{"formula": "Ga₂SSe₂", "sg": "I4₁md", "case": "Si_{Ga} center, 1 in every 12 substituted", "xc": "DFT-r2SCAN", "unit-cell edge length a [Å]": 7.049, "lattice constant c [Å]": 11.14, "average distance from the dopant site to its 4 nearest neighbors [Å]": 2.250, "relative change in volume per atom [%]": 0.026}
{"formula": "AlSe", "case": "sheet", "xc": "WC", "E_vac − E_VBM [eV]": 5.3}
{"formula": "GeTe₂ (germanium ditelluride)", "sg": "I4̄2d", "case": "(110)-oriented surface, t_film = 10.3 Å", "xc": "SCAN", "electron affinity χ [eV]": 4.8}
{"formula": "S₂Se₂SnTi", "sg": "P3m1", "xc": "HSE12", "theoretical largest energy gap near the Fermi level [eV]": 1.073, "theoretical energy gap between occupied and unoccupied states [eV]": 1.073}
{"formula": "K2NaNbO4", "sg": "I-4", "case": "(100) surface, 14.3 Å film", "xc": "DFT-HSE06", "E_vac − E_VBM [eV]": 6.5}
{"formula": "LTO lanthanum cuprate", "xc": "DFT-HSE06", "mean density of states in a window of roughly ±0.4 eV centred on EF [states/eV per atom]": 0.109}
{"formula": "MoNbS₂Se₂", "case": "Te_{S} center (next to 1 Mo and 2 Nb) in a sheet, 1 in every 12 substituted", "xc": "DFT-r2SCAN", "unit-cell edge length a [Å]": 3.358, "lattice parameter b [Å]": 5.820, "thickness excluding van der Waals radii [Å]": 3.719, "average distance from the dopant site to its 3 nearest neighbors [Å]": 2.784, "relative change in area per atom [%]": 0.554}
{"formula": "NOTi₆", "sg": "P3̄1c", "xc": "HSE12s", "mean density of states in a window of roughly ±0.4 eV centred on EF [states/eV per atom]": 0.376}
{"formula": "(100) PbFCl-type FNdS surface", "case": "t_film = 5.8 Å", "xc": "DFT-PBEsol", "magnetic moment [Bohr magnetons per atom]": 1.0}
{"formula": "AgPt", "case": "thin film exposing the (101̄1) face, ~9 Å slab cut parallel to {20-21} of the hexagonal parent structure, with Au occupying the outermost Ag sites", "xc": "DFT-PBEsol", "nearest-neighbor distance averaged over all atoms [Å]": 2.697, "thickness excluding van der Waals radii [Å]": 9.050, "first-neighbor distance from a substitutional site to the film's host atoms [Å]": 2.712}
{"formula": "PbS₅Sn₄", "sg": "I4", "xc": "HISS", "theoretical direct band gap [eV]": 0.583, "hole effective mass (harmonic mean over directions) [m_0]": 0.230}
{"formula": "(110) N₅Zr₆ surface", "sg": "C2/m", "case": "t_film = 4.6 Å", "xc": "TASK", "workfunction [eV]": 2.9}